r²SCAN+rVV10 gives HfCl4 adsorbed on a full inhibitor layer of 1,3-dimethylimidazol-2-ylidene (bound by IMe → C5H7N2* + ½ H2; 3.4 per nm²) on clean Cu(111) surface (simulation cell cross-section 1.48 nm²) (remark: not checked against measurements; the adsorbed precursor has a lower state, perhaps behind a barrier) an E$_{ads}$ of the molecule (negative = bound) of -0.76 eV.
r²SCAN+rVV10 gives (dimethylamino)trimethylsilane adsorbed on Si-CH$_3$-terminated amorphous SiO$_2$ (4.1 groups per nm²) (simulation cell cross-section 1.45 nm²) (remark: not checked against measurements; one patch of a glass that a learned potential made; the slab may have a lower form) an E$_{ads}$ of the molecule (negative = bound) of -0.61 eV.
optB88-vdW//r²SCAN+rVV10 gives (2,4-dimethylpentadienyl)(ethylcyclopentadienyl)ruthenium adsorbed on a full inhibitor layer of ethanol (bound by EtOH → C2H5O* + ½ H2; 6.7 per nm²), less one molecule per cell, on clean TiN(100) surface (simulation cell cross-section 1.78 nm²) (remark: not checked against measurements) an E$_{ads}$ of the molecule (negative = bound) of -0.91 eV.
HSE06-D3(BJ)//r²SCAN+rVV10 predicts that bis(cyclopentadienyl)dimethylhafnium adsorbed on hydroxylated m-ZrO$_2$(-111) with 4.5 bridging OH/nm² (simulation cell cross-section 1.33 nm²) (remark: not checked against measurements; includes a rearrangement of the surface) has an E$_{ads}$ of the molecule (negative = bound) of -1.40 eV.
rev-vdW-DF2//r²SCAN+rVV10 predicts that WF6 adsorbed on a full inhibitor layer of acetylacetone (enol) (bound by Hacac + NH2* → C5H7O2* + NH3; 3.4 per nm²), less one molecule per cell, on amorphous Si$_3$N$_4$ film surface with NH$_2$ and NH site densities of 4.3 and 4.3 nm⁻², respectively (simulation cell cross-section 1.16 nm²) (remark: not checked against measurements; one patch of a glass that a learned potential made; the slab has a lower form) has an E$_{ads}$ of the molecule (negative = bound) of -0.38 eV.
ωB97M-V//r²SCAN+rVV10 predicts that H2O adsorbed on a full inhibitor layer of (dimethylamino)trimethylsilane (bound by SiMe3(NMe2) + H* → SiC3H9* + C2H7N; 2.7 per nm²) on amorphous WO3 with 4.1 OH per nm² (a model of tungsten's native oxide) (1.46 nm² cell) (remark: r2SCAN+rVV10 missed its lab check on layers' densities and losses; one patch of a glass that a learned potential made) has an E$_{ads}$ of the molecule (negative = bound) of -0.43 eV.
optB88-vdW//r²SCAN+rVV10 predicts that pentakis(dimethylamido)tantalum adsorbed on a full inhibitor layer of acetylacetone (enol) (bound by Hacac → C5H7O2* + ½ H2; 2.7 per nm²) on clean W(110) surface (simulation cell cross-section 1.48 nm²) (remark: not checked against measurements) has an E$_{ads}$ of the molecule (negative = bound) of -0.99 eV.
r²SCAN+rVV10 gives bis(ethylcyclopentadienyl)ruthenium adsorbed on a full inhibitor layer of acetylacetone (enol) (bound by Hacac + OH* → C5H7O2* + H2O; 2.0 per nm²) on a-TiO$_2$ with a surface OH coverage of 4.1 per nm² (simulation cell cross-section 1.46 nm²) (remark: not checked against measurements; includes a rearrangement of the surface; one patch of a glass that a learned potential made) an E$_{ads}$ of the molecule (negative = bound) of -1.12 eV.
HSE06-D3(BJ)//r²SCAN+rVV10 predicts that aniline adsorbed on silicon (100)-(2×1) surface in which every dimer carries one NH$_2$ group and one hydrogen atom (NH$_2$ always on the same side of the row) (simulation cell cross-section 1.18 nm²) (remark: not checked against measurements) has an E$_{ads}$ of the molecule (negative = bound) of -0.73 eV.
rev-vdW-DF2//r²SCAN+rVV10 predicts that trichloro(cyclopentadienyl)hafnium adsorbed on a full inhibitor layer of butanethiol (bound by BuSH → C4H9S* + ½ H2; 5.7 per nm²), less one molecule per cell, on clean Ru(0001) surface (simulation cell cross-section 1.57 nm²) (remark: not checked against measurements) has an E$_{ads}$ of the molecule (negative = bound) of -0.46 eV.
rev-vdW-DF2//r²SCAN+rVV10 predicts that (dimethylamino)trimethylsilane adsorbed on hydroxylated rutile SnO2(110), with 4.7 terminal OH and 4.7 bridging OH per nm² (simulation cell cross-section 1.29 nm²) (remark: not checked against measurements; a lower, reacted state exists; sensitive to the slab's thickness) has an E$_{ads}$ of the molecule (negative = bound) of -0.72 eV.
optB88-vdW//r²SCAN+rVV10 gives HfCl4 adsorbed on a full inhibitor layer of ethanol (bound by EtOH + OH* → C2H5O* + H2O; 4.7 per nm²) on a-Ta$_2$O$_5$ with a surface OH coverage of 4.7 per nm² (simulation cell cross-section 1.27 nm²) (remark: not checked against measurements; one patch of a glass that a learned potential made; the slab has a lower form) an E$_{ads}$ of the molecule (negative = bound) of -0.58 eV.
HSE06-D3(BJ)//r²SCAN+rVV10 gives MoOCl4 adsorbed on a full inhibitor layer of butylphosphonic acid (bound by BuPO3H2 + OH* → PC4H10O3* + H2O; 5.4 per nm²) on amorphous Al2O3 with 7.2 OH per nm² (1.11 nm² cell) (remark: not checked against measurements; one patch of a glass that a learned potential made; the reference layer relaxed to a lower form; the slab has a lower form) an E$_{ads}$ of the molecule (negative = bound) of -0.58 eV.
optB88-vdW//r²SCAN+rVV10 gives tetrakis(dimethylamido)hafnium adsorbed on a full inhibitor layer of butylphosphonic acid (bound by BuPO3H2 + OH* → PC4H10O3* + H2O; 5.6 per nm²) on Cu2O(100) with 5.6 bridging OH per nm² (a model of copper's native oxide) (1.43 nm² cell) (remark: not checked against measurements) an E$_{ads}$ of the molecule (negative = bound) of -0.75 eV.
HSE06-D3(BJ)//r²SCAN+rVV10 predicts that B2H6 adsorbed on Si0.5Ge0.5(100)-(2×1), with one Cl on each dimer atom (1.22 nm² cell) (remark: not checked against measurements; one random arrangement of the alloy) has an E$_{ads}$ of the molecule (negative = bound) of -0.21 eV.
ωB97M-V//r²SCAN+rVV10 gives (ethylcyclopentadienyl)(pyrrolyl)ruthenium adsorbed on NH$_2$/NH$_3$-terminated AlN(0001), with NH$_2$ on 3/4 and NH$_3$ on 1/4 of the topmost Al atoms (simulation cell cross-section 1.00 nm²) (remark: not checked against measurements; the polar slab has an unscreened field) an E$_{ads}$ of the molecule (negative = bound) of -0.89 eV.